LaInCdTeSe2 (Pm, #6) | PBEsol | harmonic average of the effective mass of holes over crystal directions: 1.384 m_e